DFT results

r²SCAN+rVV10 with HSE06 band edges gives the titanium nitride (001)/lithium niobate-type lithium tantalate (10$\bar{1}$0) interface an electron barrier height of 0.706 eV.
r²SCAN+rVV10 gives 1L tin selenide contacted by tungsten(100) (remark: the sheet didn't stay whole) an unrelaxed work of adhesion of 4.38 J/m2, a height of the monolayer above the substrate surface of 1.80 Å, a work function Φ of the contact of 4.20 eV and a vacuum level with the sheet relative to that without it of 0.358 eV.
r²SCAN+rVV10 with HSE06 band edges predicts that Pnma NiGe(001) on Cmcm TlI(010) (remark: this method failed a lab check: a barrier's change between two metals on one substrate) has an electron barrier height of 0.794 eV and a hole barrier height of 1.46 eV.
r²SCAN+rVV10 with HSE06 band edges predicts that R3m GeTe(11-20) on R3m MoS2(0001) has a VBO (GeTe relative to MoS$_2$) of 0.722 eV and a CBO (GeTe relative to MoS$_2$) of 0.0164 eV.
r²SCAN+rVV10 gives fcc platinum(111)/antiperovskite Ti$_3$AlC(110), coincidence cell 4 a W$_{sep}$ of 6.26 J/m2, a minimum interfacial distance of 2.41 Å and a contact potential difference of 2.52 eV.
r²SCAN+rVV10 with HSE06 band edges gives a trigonal CaMg$_2$Sb$_2$(0001)/titanium dioxide (101) [P4$_2$/mnm] heterostructure, coincidence cell 3 a VBO (CaMg$_2$Sb$_2$ relative to TiO$_2$) of 3.06 eV and a CBO (CaMg$_2$Sb$_2$ relative to TiO$_2$) of 0.859 eV.
r²SCAN+rVV10 with HSE06 band edges gives cubic TaIr$_3$(100) deposited on tetragonal tin monoxide (001) (remark: this method failed a lab check: a barrier's change between two metals on one substrate) an electron barrier height of -0.372 eV and a hole barrier height of 0.614 eV.
r2SCAN gives ScTi3N4 (Cmmm) an elastic shear modulus of 194 GPa and a modulus of elasticity of 471 GPa.
r²SCAN+rVV10 with HSE06 band edges gives a C-type thulium oxide (110)/tetragonal potassium tetrachloroplatinate (201) heterostructure (remark: 4f levels left out) a VBO (Tm$_2$O$_3$ relative to K$_2$PtCl$_4$) of -0.0443 eV and a CBO (Tm$_2$O$_3$ relative to K$_2$PtCl$_4$) of 2.53 eV.
r²SCAN+rVV10 gives silica(001) [P4$_1$2$_1$2]/rhombohedral alumina(01$\bar{1}$2) a W$_{sep}$ of 3.22 J/m2, a minimum interfacial distance of 1.68 Å and a dipole-induced potential shift at the interface of 2.08 eV.
r²SCAN+rVV10 with HSE06 band edges predicts that P63mc CdS(11-20) on Fm-3m BaF2(111) has a VBO (CdS relative to BaF$_2$) of 3.06 eV and a CBO (CdS relative to BaF$_2$) of -3.58 eV.
r²SCAN+rVV10 gives P-3m1 BaMg2As2(0001) on Fm-3m CaF2(110), fit 3 a W$_{sep}$ of 1.02 J/m2, a minimum interfacial distance of 2.02 Å and a dipole-induced potential shift at the interface of 1.61 eV.
r²SCAN+rVV10 predicts that monoclinic bismuth dioxide (111)/trigonal zirconium diselenide (0001) has a W$_{sep}$ of 0.263 J/m2, a minimum interfacial distance of 1.78 Å and a dipole-induced potential shift at the interface of 0.993 eV.
r²SCAN+rVV10 gives the silver(111)/fluorite-type calcium fluoride (111) interface (remark: this method failed a lab check: a work of adhesion's change between two substrates) a W$_{sep}$ of 0.400 J/m2, an effective work of adhesion min(W$_{sep}$, 2γ_metal) of 0.402 J/m2 and a Young–Dupré contact angle of 132 degrees.
HSE06 + SOC predicts that the junction between magnesium sulfide and In$_{0.6875}$Ga$_{0.3125}$As$_{0.1875}$P$_{0.8125}$ (substrate: GaAs(110)) (remark: this method failed a lab check: barrier for electrons) has a CBO (In$_{0.6875}$Ga$_{0.3125}$As$_{0.1875}$P$_{0.8125}$ relative to MgS) of -0.665 eV.
r²SCAN+rVV10 predicts that Aem2 Ta3S2(010) on P-3m1 SiTe2(01-11) has a W$_{sep}$ of 0.348 J/m2, a minimum interfacial distance of 2.70 Å and a contact potential difference of 0.328 eV.